Simulation summary

1. ordered Hf$_{0.5}$Zr$_{0.5}$O$_2$ in Pc, Cr$_{\mathrm{Hf}}$ center, polar orthorhombic phase, Hf and Zr in alternate (001) planes, charge -2, spin 2, about C1 symmetry, nucleus: Zr with 7 O at 2.05 to 2.24 Å, 3.39 Å from the atom with the most spin: r2SCAN on HSE06 geometries (remark: not checked against measurements) C$_Q$(⁹¹Zr) -20.4 MHz
2. monoclinic ZrO2 in P21/c, Sc on Zr's site next to a vacancy of O, charge +2, spin 1/2, on the O site with 3 Zr at a mean 2.09 Å, about C1 symmetry, nucleus: Zr with 6 O at 2.03 to 2.26 Å, 3.61 Å from the atom with the most spin: DD-PBE0 on HSE06 geometries (remark: the sign means little, as η is near 1) C$_Q$(⁹¹Zr) 45.7 MHz